First-principles data

According to DFT (PBE), a neutral Pb vacancy in tetragonal PbTiO3 [P4mm] (30-atom cell, from the pure elements) (remark: doubtful: it includes the strain energy of another functional's geometry) has an energy of formation of 3.6 eV. According to SCAN, a neutral Al interstitial in ScAlN2 [R3m] (28-atom cell, from the pure elements) (remark: doubtful: it includes the strain energy of another functional's geometry) has an energy of formation of 3.3 eV. According to DFT (r2SCAN), a neutral Cd-on-Be antisite in Cd3BeS2Se2 [Cmm2] (supercell size: 32 atoms, reference: pure elements) has an energy of formation of 0.4 eV. According to DFT (PBE), the neutral Al vacancy in Zr2AlN MAX phase (supercell size: 32 atoms, reference: pure elements) has an energy of formation of 3.0 eV. At the DFT (PBEsol) level, the neutral Pt vacancy in platinum digermanide (PtGe2) [Pnnm] (supercell of 24 atoms, under platinum-rich conditions) shows an energy of formation of 2.5 eV. At the PET-OMAD-S (machine-learned potential) level, the neutral Sc vacancy in L12 scandium trialuminide (supercell of 32 atoms, under scandium-rich conditions) shows an energy of formation of 2.5 eV. According to revPBE+D3(BJ), a neutral O vacancy (next to 3 Cd and 3 Mg) in MgCd2O3 [P-3m1] (24-atom cell, from the pure elements) (remark: doubtful: it includes the strain energy of another functional's geometry) has an energy of formation of 4.2 eV. According to DFT (PBE), the neutral Cr vacancy in chromium nitride (CrN) [I4/mmm] (supercell of 32 atoms, under chromium-rich conditions) has an energy of formation of 1.6 eV.